At the detailed balance with unit sticking on rev-vdW-DF2 level, adsorbed SiHCl$_3$ on Si-terminated NbSi$_2$(10$\bar{1}$2) (remark: this method missed its lab check on binding energies; some starts fell apart, so it may be short-lived) shows a log10 of the desorption rate constant in s⁻¹ (200 °C) of 12.3, a log10 of the desorption rate constant in s⁻¹ (300 °C) of 12.8 and a log10 of the desorption rate constant in s⁻¹ (400 °C) of 13.2.

According to HSE06, Pt$_{\mathrm{i}}$ in sinoite (disilicon dinitride oxide) (remark: a lower state may be missing; a charge may not be stable; a further charge may be stable; the carriers may be the host's own; this method missed its lab check) has a lowest stable charge of -4 e.

According to HSE06 on r2SCAN+rVV10 geometries, the polar Pca2₁ phase of HfO$_2$ with 3.12 cat.% Mg and compensating vacancies on 1.56% of O sites (on a (111) polar-phase template at -2% epitaxial strain, in its own energetically favored orientation, one Hf$_{31}$MgO$_{63}$ quasirandom configuration) (remark: not checked against measurements) has a calculated band gap (counting any defect levels) of 5.40 eV.

According to RPBE + harmonic transition-state theory on rescaled rev-vdW-DF2 geometries and vibrations, inward diffusion of H at the Ni/Si-terminated NiSi(010) surface (axes b < a < c, 1.7 H atoms/nm², from its most stable site on the surface to that up to 2.15 Å deep, no tunneling) (remark: not checked against measurements) has a log10 of the rate constant in s⁻¹ (200 °C) of -1.2, a log10 of the rate constant in s⁻¹ (300 °C) of 1.3 and a log10 of the rate constant in s⁻¹ (400 °C) of 3.0.

At the r2SCAN level, molybdenum (Im$\bar{3}$m) (fully relaxed (110)[001] shear deformation) shows a distance between the Mo-Mo neighbours that the load stretches most (at 17.5% shear strain) of 3.019 Å, a distance between the Mo-Mo neighbours that the load stretches most (at 21% shear strain) of 3.088 Å, a distance between the Mo-Mo neighbours that the load stretches most (at 24.5% shear strain) of 3.155 Å, a distance between the Mo-Mo neighbours that the load stretches most (at 28% shear strain) of 3.222 Å, a distance between the Mo-Mo neighbours that the load stretches most (at 31.5% shear strain) of 3.289 Å and a distance between the Mo-Mo neighbours that the load stretches most (at 35% shear strain) of 3.357 Å.

According to optB88-vdW//rev-vdW-DF2, hydrogen transfer from adsorbed SiH$_2$N(C(CH$_3$)(NCH$_3$))(CH$_3$) to the Ir(111) surface leaving adsorbed SiHN(C(CH$_3$)(NCH$_3$))(CH$_3$) (remark: not checked against measurements) has a reaction energy (each species adsorbed separately) of -0.79 eV.

At the transition-state theory on optB88-vdW//r2SCAN+rVV10 level, HfCl4 adsorbed on a full inhibitor layer of aniline (bound by aniline + OH* → C6H6N* + H2O; 4.2 per nm²) on amorphous HfO$_2$ surface bearing 6.7 OH groups per nm² (surface cell area 1.19 nm²) (remark: not checked against measurements; one patch of a glass that a learned potential made; with estimated vibrations) shows a Arrhenius activation energy of molecular desorption (250 °C) of 0.66 eV, a log10 of the rate constant of molecular desorption in s⁻¹ (150 °C) of 11.1 and a log10 of the rate constant of molecular desorption in s⁻¹ (250 °C) of 12.6.

According to PBEsol ΔSCF on HSE06 geometries, a Si atom (bonded to 4 O at 1.60 to 1.64 Å; 6.4 Å into the amorphous SiO2 from the interface) in a stack of o-phase Hf$_{0.5}$Zr$_{0.5}$O$_2$(100) on an amorphous SiO$_2$ layer (remark: atoms' shifts narrowly missed their lab check; one small model of the interface; the alloy is an ordered stand-in; the frozen core made Si's shifts 12% too large in test molecules) has a core-level Si 2p binding-energy shift (relative to the mean line inside the amorphous SiO2) of 0.02 eV, an initial-state part of the Si 2p shift (relative to the mean line inside the amorphous SiO2) of 0.11 eV and a final-state (screening) part of the Si 2p shift (relative to the mean line inside the amorphous SiO2) of -0.09 eV.